* Ti2Sn2S5Se3 (space group Pm), -1.6% uniaxial strain along [100]: DFT-LDA electronic density of states near the Fermi level (within about 0.4 eV) 0.299 states/eV per atom
* Ni3CdGe4Se8 (space group Pm): r²SCAN electronic density of states near the Fermi level (within about 0.4 eV) 0.523 states/eV per atom
* Au2Pd2SnSb (space group Pmm2), at the lattice parameters of Au2In2SnSb: GGA-PBE electronic density of states near the Fermi level (within about 0.4 eV) 0.553 states/eV per atom
* WSTe (space group Pm), -3% axial strain in the [010] direction: PBE+D3(BJ) electronic density of states near the Fermi level (within about 0.4 eV) 0.329 states/eV per atom, E(ε) − E(0) 8.698 meV atom⁻¹, uniaxial normal stress (compression negative) -4.156 GPa
* MoVS4 (space group P-3m1): GGA-PBE electronic density of states near the Fermi level (within about 0.4 eV) 0.295 states/eV per atom, degree of spin polarisation around E_F -16.00 %, maximum local spin moment 0.611 Bohr magnetons
* Hf3Zr2TiN6 (space group C2/m), +2.4% axial strain in the [001] direction: GGA-PBEsol electronic density of states near the Fermi level (within about 0.4 eV) 0.331 states/eV per atom, E(ε) − E(0) 6.526 meV atom⁻¹, uniaxial normal stress (compression negative) 8.319 GPa
* Mg2ScV (space group Pmmm), ferromagnetic: r²SCAN electronic density of states near the Fermi level (within about 0.4 eV) 0.753 states/eV per atom, degree of spin polarisation around E_F 2.15 %, maximum local spin moment 2.776 Bohr magnetons
* TiWCN (space group P3), pressurized to 2.5 GPa: WC electronic density of states near the Fermi level (within about 0.4 eV) 0.352 states/eV per atom
* Nb6Zn7 (space group R-3m), (0001) biaxial strain, ε = -4.5%: SCAN electronic density of states near the Fermi level (within about 0.4 eV) 0.557 states/eV per atom
* TaNbMoP3 (space group Amm2), uniaxial ε_[100] = +2%, ε_⊥ = 0: r²SCAN electronic density of states near the Fermi level (within about 0.4 eV) 0.358 states/eV per atom, E(ε) − E(0) 8.019 meV atom⁻¹, uniaxial normal stress (compression negative) 8.305 GPa
* Ta3V3B8 (space group Cm): r²SCAN electronic density of states near the Fermi level (within about 0.4 eV) 0.327 states/eV per atom
* Nb5As6 (space group P63/mcm): GGA-PBEsol electronic density of states near the Fermi level (within about 0.4 eV) 0.574 states/eV per atom
* 4H-barium ruthenate (space group P63/mmc), (0001) biaxial strain, ε = +1%: GGA-PBEsol (remark: doubtful) electronic density of states near the Fermi level (within about 0.4 eV) 0.598 states/eV per atom, E(ε) − E(0) 2.088 meV atom⁻¹
* Pb2RuNbO6 (space group I4/m): r²SCAN electronic density of states near the Fermi level (within about 0.4 eV) 0.267 states/eV per atom, degree of spin polarisation around E_F -90.21 %, maximum local spin moment 0.827 Bohr magnetons
* Ta5NbN6 (space group Imm2), (001) biaxial strain, ε = +1.6%: GGA-PBEsol electronic density of states near the Fermi level (within about 0.4 eV) 0.129 states/eV per atom
* C36 NbCo2 (space group P63/mmc), +2.4% uniaxial strain along [1-100], other dimensions held: r²SCAN electronic density of states near the Fermi level (within about 0.4 eV) 1.464 states/eV per atom, E(ε) − E(0) 8.573 meV atom⁻¹, uniaxial normal stress (compression negative) 9.368 GPa
* Mn3Co3S8 (space group R-3m): GGA-PBEsol electronic density of states near the Fermi level (within about 0.4 eV) 0.625 states/eV per atom, degree of spin polarisation around E_F 10.32 %, maximum local spin moment 2.714 Bohr magnetons
* Nb3TiO8 (space group P-43m), at the lattice parameters of Hf3TiO8: rSCAN electronic density of states near the Fermi level (within about 0.4 eV) 0.599 states/eV per atom
* TiPt3Se8 (space group C2/m), (100) biaxial strain, ε = +2.4%: r2SCAN+D3(BJ) electronic density of states near the Fermi level (within about 0.4 eV) 0.281 states/eV per atom, E(ε) − E(0) 10.54 meV atom⁻¹, direction-averaged in-plane stress σ_ip (positive for tension) 3.283 GPa
* Nb2WMoO8 (space group Cmm2): GGA-PBE electronic density of states near the Fermi level (within about 0.4 eV) 0.400 states/eV per atom
* ScNi6AsP3 (space group P-6m2): GGA-PBE electronic density of states near the Fermi level (within about 0.4 eV) 0.562 states/eV per atom
* PbGe5 (space group C2/m): WC electronic density of states near the Fermi level (within about 0.4 eV) 0.189 states/eV per atom
* Ta5Ge3 (space group I4/mcm), +2.4% biaxial strain in the (001) plane: GGA-PBE electronic density of states near the Fermi level (within about 0.4 eV) 0.393 states/eV per atom
* AuAlTe2 (space group P-6m2), pressurized to 2 GPa: GGA-PBE electronic density of states near the Fermi level (within about 0.4 eV) 0.428 states/eV per atom